First-principles data

Pb₃GaIn₂Zn₂Sr₂ (No. 5) by DFT-HSE06 → formation enthalpy -0.27 eV/atom
HgCu₂SiSe₄ (No. 121) by PBEsol+D3(BJ) → formation enthalpy -0.22 eV/atom
Ge₃Si₂C (No. 156) by DFT-PBEsol → formation enthalpy 0.34 eV/atom
In₂Al₃ZnCa₃ (No. 189) by DFT (LDA) (remark: doubtful: it includes the strain energy of another functional's geometry) → formation enthalpy -0.36 eV/atom
Cu₆AgSi (No. 187) by AM05 → formation enthalpy -0.03 eV/atom
TiHfS₆ (No. 6) by DFT-r2SCAN (remark: doubtful: it includes the strain energy of another functional's geometry) → formation enthalpy -1.27 eV/atom
Ti4Ga3Si5 (Cm) by WC (remark: doubtful: it includes the strain energy of another functional's geometry) → formation enthalpy -0.55 eV/atom
NaAg2InCl6 (R3) by r²SCAN+SOC → formation enthalpy -1.23 eV/atom
InLu₃Mg₂ (No. 164) by r²SCAN+D3(BJ)-ATM → formation enthalpy -0.25 eV/atom
Pb₇C₃ (No. 44) by DFT-r2SCAN → formation enthalpy 0.92 eV/atom
Sn₂Rh₃Ba (No. 191) by DFT-r2SCAN → formation enthalpy -0.59 eV/atom
AlGaB₂As₃P (No. 6) by PET-OMat-S (machine-learned potential) → formation enthalpy -0.06 eV/atom
W₃TiTa (No. 107) by rev-vdW-DF2 (remark: doubtful: it includes the strain energy of another functional's geometry) → formation enthalpy -0.05 eV/atom
MoW₅N₆ (No. 187) by DFT-PBEsol → formation enthalpy -0.32 eV/atom
LuCoBN (P4/nmm) by DFT (LDA) → formation enthalpy -1.36 eV/atom
NaAgGa2Te4 (I-4) by MACE-MPA-0 (machine-learned potential) → formation enthalpy -0.45 eV/atom
AuPd2In3 (P4/mmm) by rVV10 → formation enthalpy -0.32 eV/atom
L12 PdCu3 (Pm-3m) by DFT-r2SCAN → formation enthalpy -0.10 eV/atom
Al₃NiIr₂Ti₃ (No. 189) by DFT (LDA) (remark: doubtful: it includes the strain energy of another functional's geometry) → formation enthalpy -0.79 eV/atom
Ru₃YLa₂Si₆ (No. 12) by DFT-PBEsol → formation enthalpy -0.78 eV/atom
InB₂P₂Sb (No. 156) by PET-OMat-S (machine-learned potential) → formation enthalpy 0.23 eV/atom
Al₂Ga₂InN₅ (No. 44) by DFT-r2SCAN → formation enthalpy -0.88 eV/atom
ZnIrFeTa (No. 216) by RPA@PBEsol (remark: doubtful: it includes the strain energy of another functional's geometry) → formation enthalpy -0.38 eV/atom
AgSc₂Si₂ (No. 127) by PET-OMAD-S (machine-learned potential) → formation enthalpy -0.73 eV/atom